Computed values

compound & symmetry & system & functional & remark & result \\
\hline
amorphous In-Ga-O with In:Ga = 2:1 & - & O atom (bonded to 2 In and 1 Ga; 3.27 Å from the defect) at interstitial H (charge -1; as a hydroxyl; nearest metals In at 2.5 Å, Ga at 2.7 Å, In at 2.8 Å, In at 2.8 Å and Ga at 2.9 Å) & r²SCAN & such values missed their lab check; a learned potential made the glass; it may ionize in a larger cell; metals trap two of the electrons, and in HSE06 such forms are almost never as stable as charge +1; includes a lasting rearrangement of the glass & ¹⁷O quadrupolar coupling constant C_Q 4.10 MHz; quadrupolar asymmetry parameter ηQ 0.56 \\
B2 Zr1 & P6/mmm, No. 191 & Nb diffusion via vacancies, on Zr's site, paired with a vacancy of Zr & optB86b-vdW on r2SCAN geometries & not checked against measurements; activation energies built on it missed their lab check & migration barrier within the (001) plane 6.65 eV; upper bound on the 3D migration barrier 8.35 eV; highest saddle-point energy for solute jumps, relative to the most stable solute–vacancy pair 6.65 eV \\
wurtzite AlN & - & Mo_Al center, net spin 4 μB at charge -1 and 5 μB at charge -2 & r²SCAN & such energies were too low in their lab check & vertical excitation energy from the defect level to the CBM, initial charge state -2 1.34 eV; Eem for hole capture at q = -2 (vertical, if radiative) 3.56 eV \\
diamond-cubic Ge & Fd-3m & Si on Ge's site next to interstitial Li, at the measured lattice, charge +1, atom: Li with 9 Ge at 2.53 to 2.85 Å and 1 Si at 2.86 Å, part of the defect & HSE06 ΔSCF on r2SCAN geometries & such values missed their lab check, which had only other elements; one k-point can split like atoms by about 0.3 eV & Li 1s core-level shift with respect to the lithium interstitial in the +1 charge state -0.01 eV \\
GaF₃(011̄2) surface with one added formula unit of GaF₃ & - & reaction Ga* + 3 F* + HBr(g) → GaF2Br(g) + HF(g) at the added Ga atom (originally bonded to 6 F), 2.01 nm² cell & rev-vdW-DF2//r2SCAN+rVV10 & r2SCAN+rVV10 missed its lab check on which materials etch & overall reaction energy, normalized per atom removed 1.60 eV \\
adsorbate-free Cu (111) facet & - & B atom (in BI; bonded to I, and to 3 Cu of the surface) of reacted BI3 (split into BI (on Cu) and 2 × I (on Cu)), coverage 1.14 per nm² & r2SCAN ΔSCF on r2SCAN+rVV10 geometries & its lab check passed, but had no case like this; other products may be lower & B 1s BE (vs. EF, one-point calibration to experiment) 188.97 eV \\
product complex for the gas-phase protonolysis reaction Rh(CH₂CHCH₂)(CO)₂ + CH₃SH → Rh(CH₃S)(CO)₂ + CH₃CHCH₂ & - & singlet & ωB97X-D3(BJ) & - & relative entropy at 298 K and 1 bar (vs. separated reactants) -155.5 J/(mol K); Σq_Hirshfeld (atoms of reactant 1) 0.19 e \\
the reaction Al(CH3CH(CH2)CH3)3* → Al(CH3CH(CH2)CH3)2* + CH3CH(CH2)CH3* on Al/Ni-terminated NiAl(110) precovered with 1.2 iPr-dad per nm² & - & 1.64 nm² cell, iPr-dad: 1,4-diisopropyl-1,4-diazabutadiene & harmonic transition-state theory on RPBE//rev-vdW-DF2 & may be too fast, as any rise to the separated fragments isn't counted; the reactant is unbound in this method, so this means little & log10(k1/s⁻¹), forward step, T = 200 °C -2.0; log10(k1/s⁻¹), forward step, T = 300 °C 0.2; log10(k1/s⁻¹), forward step, T = 400 °C 1.8 \\
hydroxylated (1̄11) surface of monoclinic HfO₂ with 2.3 terminal OH/nm² and 2.3 bridging OH/nm² & - & band of the O-H stretch of weakly hydrogen-bonded OH bonded to Hf (2 modes per cell) at the reacting site after the step Mo(CO)6 → Mo(CO)5* + CO, 1.3 nm² cell & r2SCAN+rVV10 & such values missed their lab check in r2SCAN+rVV10; the product may have lower forms & intensity-weighted band center in the harmonic approximation 3801 cm⁻¹; ω_harm (D in place of H) 2766 cm⁻¹ \\
clean anatase TiO₂(101) & - & C atom (bonded to 2 H, C and S) of intact adsorbed BuSH, coverage 0.86 per nm² & r2SCAN on r2SCAN+rVV10 geometries & - & Bader charge on C in the ground state -0.03 e; final-state Bader charge of C, including the core-hole charge -1.07 e; ΔN_Bader of the adsorbate (core-hole state minus ground state, overestimates charge transfer) 0.13 \\
α-cristobalite SiO₂(101) surface with 4.9 single silanol groups per nm² & - & band of the Si-O stretch of OH bonded to Si (mixed with the bend of OH bonded to Si; motion of the slab's own bonds; the higher in wavenumber of 2 such; one mode per cell) at the reacting site after the step O-Hf(C5H5)(NMe2)2* → O-HfH(C5H5)(NMe2)* + MeN=CH2 (earlier: HfCp(NMe2)3 binds at O-H and loses NMe2 as HNMe2), 1.6 nm² cell & GGA-PBEsol & such values missed their lab check in r2SCAN+rVV10; the product may have lower forms & harmonic frequency 975 cm⁻¹ \\
amorphous In-Ga-Zn oxide (In:Ga:Zn = 2:1:3) & - & Ga atom (bonded to 4 O; to 5 O without the defect; 2.48 Å from the defect) at an O vacancy (charge +2; the missing O was bonded to 2 Ga and 1 Zn; nearest metals Ga at 1.4 Å, Zn at 2.2 Å, Ga at 2.5 Å, Zn at 2.7 Å and Zn at 2.8 Å) & r²SCAN & such values missed their lab check; a learned potential made the glass; includes a lasting rearrangement of the glass & ⁷¹Ga C_Q 18.5 MHz; quadrupolar asymmetry parameter ηQ 0.53 \\
F_O in amorphous In-Ga-Zn-O (In:Ga:Zn = 2:1:1) & - & at an O site originally bonded to Ga at 1.86 Å, Ga at 1.88 Å, Zn at 2.10 Å, In at 2.14 Å, Fermi level at the conduction band minimum, against ½F2 and ½O2 & r²SCAN & a learned potential made the glass; not checked against measurements; one site in one model; includes a lasting rearrangement of the glass & defect formation energy, q = +1 -0.52 eV \\
adsorbed OOH on Mo(110) with preadsorbed N(CH₃)₂ at 4.5 per nm² & - & 1.12 nm² cell & rev-vdW-DF2 & this method missed its lab check on clean surfaces & formation energy relative to H₂O(g) and H₂(g) 3.56 eV \\
amorphous oxide with a metal composition of In:Ga:Zn = 3:1:1 & - & O atom (bonded to 3 In and 1 Zn at 2.10 to 2.24 Å), defect-free, quenched sample 5 & HSE06 on r2SCAN geometries & such values missed their lab check; a learned potential made the glass & ¹⁷O quadrupolar coupling constant C_Q -1.95 MHz \\
oxygen interstitial close to the amorphous ZrO₂/amorphous Al₂O₃ interface & - & 4.3 Å into the amorphous ZrO2 from interface 1, bonded to 1 O + 2 Zr at charge +2, bonded to 3 Zr at charge -2 & HSE & one site in one model; a metastable level; this method missed its lab check; includes rebonding & 1D configuration coordinate offset ΔQ, charge states 0/-1 10.7 amu^½ Å \\
As₂Se₃ in non-crystalline form & - & reaction As-As + H2 → As-H + H-As of one molecule with one As-As bond, at one 2.54 Å bond picked for a low product, with the attacked As bonded to 2 Se and 1 As, and the leaving As to 2 Se and 1 As at angles of 84° and 114° to the bond & r2SCAN+rVV10 & a learned potential made the glass; rough, as the saddle's unstable mode wasn't resolved; a higher saddle may lie on the way & zero-point energy (ZPE) contribution to the transition state energy, referenced to the isolated molecule and the empty glass 0.08 eV \\
vapor-phase ligand metathesis of Sn(CH₃)₃Cl with Al(CH₃)₃ giving Sn(CH₃)₄ and Al(CH₃)₂Cl & - & - & ωB97X-D3(BJ) & - & bond length r(Sn–Cl) (reactant 1, reacting bond) 2.35 angstrom; first-reactant Mayer bond order for the Sn–Cl bond that undergoes reaction 0.91; q_Hirshfeld(Sn) in the first reactant 0.54 e; Al–C interatomic distance for the bond undergoing reaction in the second reactant 1.96 angstrom; MBO(Al–C) for the reacting bond in the second reactant 1.05; charge on the aluminum centre in the second reactant by Hirshfeld partitioning 0.59 e \\
decomposition of SiHCl₃* to SiHCl₂* + Cl* over silicon-terminated CoSi₂(111) with preadsorbed cobalt (5.4 atoms/nm²) & - & 1.12 nm² cell & r2SCAN+rVV10//rev-vdW-DF2 & not checked against measurements; may include the slab's own magnetism; it may split as it lands & ΔEr (each adsorbed species calculated separately) -1.74 eV \\
elementary step HCOOH* ⟶ HCOO* + H* on a Ru(101̄5) surface precovered with 2,3-dimethylbutadiene at 1.2 nm⁻² & - & 1.69 nm² cell, dmbd: 2,3-dimethylbutadiene & harmonic transition-state theory on RPBE//rev-vdW-DF2 & - & log10 of the backward rate constant in site⁻¹ s⁻¹ at 300 °C and unit coverages -0.6 \\
the gas-phase dissociative electron attachment e⁻ + PPhCl2 → PCl2⁻ + Ph & - & - & CCSD(T)//ωB97X-D3(BJ) & not checked against measurements & thermodynamic threshold energy at 0 K 1.83 eV \\
elementary reaction SiH₂I₂* → SiH₂I* + I* on the Si-terminated (111) surface of C54-phase TiSi₂ at a preadsorbed F coverage of 15.4 nm⁻² & - & 1.36 nm² cell & rev-vdW-DF2 & this method missed its lab check on clean surfaces' barriers; the surface itself rearranges; the layer rearranges into a lower form than its reference; the layer has a lower arrangement that the search missed; counts from the reactant's rearranged layer; the top may be too high, as its layer is in a higher form than the reactant's; may include a further rebuilding of the surface & Ea from the adsorbed reactant 2.41 eV \\
amorphous Ga-Zn-O with Ga:Zn = 2:1 & - & Zn atom (bonded to 4 O at 1.94 to 2.02 Å), defect-free, quenched sample 4 & HSE06 on r2SCAN geometries & such values missed their lab check; a learned potential made the glass & ⁶⁷Zn NQCC (C_Q) 19.1 MHz \\
O vacancy near the a-SiO₂/monolayer-MoS₂ interface & - & 7.5 Å into the amorphous SiO2 from interface 1, at a site bonded to 2 Si, Fermi level at the VBM of monolayer MoS2, against O2 molecules & HSE06+D3(BJ) & one site in one model; not checked against measurements & formation energy (q = +1) 7.19 eV; formation energy (q = 0) 5.75 eV \\
corundum (Al₂O₃) & - & Ni_Al center, charge 0, spin 1/2, about C1 symmetry, nucleus: Ni with 6 O at 1.87 to 2.01 Å, part of the defect and with the most spin & r2SCAN on HSE06 geometries & - & site spin magnetisation (Voronoi-cell integration) 0.853 electrons \\
an extra Co atom in amorphous HfAl2O5 & - & charge 0, mean over cells & HSE06 on r2SCAN geometries & not checked against measurements; a learned potential made the glass; charge or spin leaves the guest in some cells; an electronic state is unsure & effective migration barrier over 10 Å, measured from the lowest site 2.35 eV \\
fluorite CaF₂ & - & (Y_Ca–Hᵢ) defect complex, charge 0, atom: Ca with 8 F at 2.34 to 2.40 Å, 2.7 Å from the defect & r²SCAN & - & ground-state Bader charge of Ca 1.69 e; Bader charge difference Δq of Ca (defective minus pristine crystal) 0.00 e \\
Hf1 O4 Zr1 & Pc, No. 7 & (Y_Hf–Y_Zr) defect complex, an ordered alloy, in its lowest form at each charge & DD-r2SCAN & not checked against measurements & algebraically smallest eigenvalue of Pij, the elastic dipole tensor, in the 0 charge state (positive if the crystal expands) 14.8 eV; intermediate eigenvalue of the elastic dipole tensor in charge state 0 (positive for lattice expansion) 29.3 eV; largest eigenvalue of the defect force-dipole tensor at charge 0 (positive when the defect expands the lattice) 32.5 eV \\
gaseous GeH2Me & - & name: dihydrido(methyl)germanium & binary-encounter-Bethe (BEB) theory on G0W0 levels//ωB97X-D3(BJ) & not checked against measurements & Maxwellian EII rate coefficient at kT_e = 2 eV 3.9e-16 m³/s; Maxwellian EII rate coefficient at kT_e = 3 eV 2.5e-15 m³/s; Maxwellian EII rate coefficient at kT_e = 5 eV 1.4e-14 m³/s; Maxwellian EII rate coefficient at kT_e = 10 eV 6.5e-14 m³/s \\
polar orthorhombic Pca21 phase of ZrO₂ in which aluminum replaces 6.25% of the cations, filling consecutive cation planes normal to c one at a time, and 1.56% of the oxygen atoms are removed for charge balance & - & stress-free, Zr30Al2O63 cell, single domain, axis 1 the long one and 3 along the polarization as counted from fluorite & GGA-PBEsol & not checked against measurements & elastic constant C44 72 GPa; elastic constant C55 68 GPa; elastic constant C66 107 GPa \\
W(110) whose terrace holds 0.9 F atoms per nm² & - & etch step *WF5 + *F → WF6(g) (the W is an adatom, and takes F from the terrace), 1.13 nm² cell & r2SCAN+rVV10 & not checked against measurements; a higher saddle may lie on the way; the initial surface has a lower form; the path was followed in a higher electronic state; the saddle may be that of another motion & overall barrier including desorption (largest rise from any state to a later one) 3.69 eV \\
diamond cubic Si & Fd3̄m, No. 227 & (Ge_Si–Se_Si) defect complex, net spin 0 μB at charge +2 and 1 μB at charge +1 & DD-r2SCAN & - & mass-weighted lattice relaxation ΔQ between the +2 and +1 charge states 0.49 amu^½ Å; maximum atomic displacement between charge states +2 and +1 0.03 angstrom \\